First-principles data

Formula, Symmetry, System, Theory, Result
La2Zn7Ga, P-4m2, "neutral vacant Zn site (Va_Zn) (site 5 of 5), 30-atom cell", OFR2, average DOS within approximately ±0.4 eV of the Fermi level 0.604 states/eV per atom
GaAl5PAs5, R3, "neutral vacant As site (Va_As) (site 2 of 3), 24-atom cell, from the pure elements", PET-OMat-S (machine-learned potential), ΔE_f 3.4 eV